DFT results

1. OH-terminated α-cristobalite SiO2(101) with 4.9 single Si-OH groups per nm², band of the Si-O stretch of OH bonded to Ru and Si (one mode per cell) at the reacting site before the step O-Ru(EtCp)* + N2H4 → O-Ru(NHNH2)* + EtCpH (earlier: Ru(EtCp)(dmpd) binds at O-H and loses dmpd as Hdmpd; dmpd = 2,4-dimethylpentadienyl), 1.6 nm² supercell: r2SCAN+rVV10 (remark: not checked against measurements) IR intensity per cell with the field normal to the surface 40 km/mol
2. clean Si(001)-(2×1) surface, band of the Si-H stretch of SiH3 bonded to C (the lower in wavenumber of 2 such; 2 modes per cell) at the reacting site after the step SiH4(g) → SiH3* + H* (at the two atoms of one dimer (bare Si and bare C)), 2.4 nm² supercell: PBEsol (remark: not checked against measurements; another conformer than in r2SCAN+rVV10; the product may have lower forms; rough, from few k-points) in-plane IR intensity per cell (x + y) 380 km/mol
3. (0001) surface of β-Si3N4 bearing 6.0 NH2 and 6.0 NH per square nanometer, band of the antisymmetric Si-Cl stretch of Cl bonded to Si (one mode per cell) at the reacting site after the step N-H* + SiHCl3 → N-SiHCl2* + HCl, 1.5 nm² supercell: r2SCAN+rVV10 (remark: not checked against measurements; the product may have lower forms; less sure, as it couples to atoms that were held) IR intensity per cell with the field normal to the surface 22 km/mol
4. hydroxylated (-111)-oriented monoclinic HfO2 surface with 2.3 × 10¹⁴ terminal and 2.3 × 10¹⁴ bridging OH per cm², band of the rock of CH3 bonded to Si (the 3rd highest in wavenumber of 3 such; one mode per cell) at the reacting site after the step O-H* + SiMe3Cl → O-SiMe3* + HCl, 1.3 nm² supercell: PBEsol (remark: not checked against measurements; the product may have lower forms; rough, from few k-points) in-plane IR intensity per cell (x + y) 0.6 km/mol
5. (0001)-oriented α-Al2O3 with a hydroxylated surface (15.3 bridging OH sites/nm²), band of the O-H stretch of hydrogen-bonded OH bonded to two Al and Hf (2 modes per cell) at the reacting site before the step O-H* + O-Hf(OH)3* → (O)2Hf(OH)2* + H2O (earlier: HfCl4 binds at O-H and loses Cl as HCl, then H2O replaces the grafted group's Cl with OH, releasing HCl (three times)), 1.4 nm² supercell: PBEsol (remark: not checked against measurements) IR intensity per cell with the field normal to the surface 8.7 km/mol